We ran r2SCAN meta-GGA on Li at an interstitial site in ScAl7N8 in Cm (ordered alloy) (remark: this charge state isn't settled) and found that its nearest-neighbor Li-N distance (charge state 0) is 1.87 Å.